DFT results

When C16H6N4O4 (P21) (external pressure of 4.5 GPa) is calculated with HSE06+D3(BJ), the calculated smallest direct gap is 2.063 eV.
We ran DFT-PBEsol on LaFeO3 (R-3c) and found that its lattice constant a is 5.460 Å, its lattice constant c is 13.12 Å, its density is 7.143 g/cm³ and its mean distance to the nearest neighbour is 2.041 Å. In experiments on LaFeO3 (perovskite, Pnma), the density is 6.631 g/cm³ (from unit-cell volume).
When Mn4NiC2As (P-6m2) is calculated with DFT-HSE06, the net magnetic moment is 1.40 μB per atom.
When Ti5Rh3 (P4/mmm) is calculated with DFT-r2SCAN, the volume is 15.2 Å³ per atom.
When ZnTiGa2 (P4/mmm) is calculated with DFT-HSE06, the volume is 15.0 Å³ per atom.
When SrMg5P4 (P-3m1) is calculated with DFT-r2SCAN, the lattice constant a is 4.216 Å, the lattice constant c is 13.79 Å, the density is 2.606 g/cm³ and the mean distance to the nearest neighbour is 2.641 Å.
We ran mBJ on Rb2MoOCl5 (I4mm) (-1% (110) biaxial strain) and found that its net magnetic moment is 0.11 μB per atom.
We ran DFT-r2SCAN on WCu3 (I4/mmm) and found that its reflectance at 589 nm is 53.12 %, its refractive index at 589 nm is 3.088, its extinction coefficient at 589 nm is 3.104, its refractive index at 193 nm is 1.641 and its extinction coefficient at 193 nm is 1.554.